Computed values

Crystal  System  Functional  Remark  Change in adsorption energy from the clean surface (positive if weaker) [eV]
(CH₃)₂NNH₂ adsorbate on the Rh(111) slab with a pre-existing adlayer of 1.9 Cp rings/nm²  surface cell area 1.57 nm²  r2SCAN+rVV10//rev-vdW-DF2  the same calculation in rev-vdW-DF2 missed its lab check on clean surfaces; the slab's lower magnetic state isn't used; the clean surface's cell may differ in width  0.50
NH3 adsorbed on Mo(110) precovered with 2.3 acac per nm²  1.75 nm² cell, acac: acetylacetonate  r2SCAN+rVV10//rev-vdW-DF2  the same calculation in rev-vdW-DF2 missed its lab check on clean surfaces; the layer has a lower arrangement that the search missed; the clean surface's cell may differ in width  0.16